At the PET-MAD-S 1.6 (machine-learned potential) level, N4 Nb2 Ta1 Ti1 (P3m1) shows a volume of 10.6 Å³ per atom.

According to PBE+D3(BJ), antimony(III) sulfide (R3̄m) (-0.5% biaxial strain in the (0001) plane) has an energy relative to the unstrained cell of 0.413 meV/atom and a mean in-plane stress, positive in tension of -0.553 GPa.

According to PBE+U, Mn2 O5 Sn1 (Cmcm) has a volume of 12.9 Å³ per atom.

According to revPBE, rock-salt NaCl (Fm-3m) has a computed smallest direct gap of 5.088 eV. In the lab, it shows a band gap of 8.4 eV (rocksalt, 80 K, direct, Γ15(3/2)-Γ1 interband threshold, optical absorption).

According to GLLB-SC, GaN (P63/mmc) has a mean electron effective mass of 0.22 electron masses. Experiment gives GaN (P63mc) an electron mass of 0.2 m_e.

According to RPBE, niobia (Pmmn) has a computed band gap of 2.29 eV. Experimentally, Nb2O5 (phase not stated) has a band gap of 3.4 eV (n-type).

According to MACE-MPA-0 (machine-learned potential), Al1 In1 O3 (R3c) has a formation energy of -2.39 eV per atom.

According to PBEsol, AgLiSb2F12 (R-3m) (at 10 GPa) has a volume of 14.5 Å³ per atom.